DFT (r2SCAN) predicts that V_O + H near the interface of a-Al₂O₃ on a-InGaZn₄O₇ (1.9 Å into the amorphous Al2O3 from interface 1) (remark: one site in one model; one charge is only metastable; the passivant doesn't stay bonded at the defect; the same calculation in HSE06 missed its lab check) has a transition level above valence band of amorphous InGaZn4O7 (+3/+1) of 1.89 eV.
TASK gives V_O + H near the interface of a-HfO₂ on a-InGaZn₄O₇ (0.6 Å into the amorphous InGaZn4O7 from interface 1) (remark: one site in one model; a metastable level in HSE06; the glass itself may hold the carrier; the passivant doesn't stay bonded at the defect; includes a wider rearrangement of the stack; its depth differs with its charge; the same calculation in HSE06 missed its lab check) a transition level above valence band of amorphous InGaZn4O7 (+2/+1) of 0.30 eV.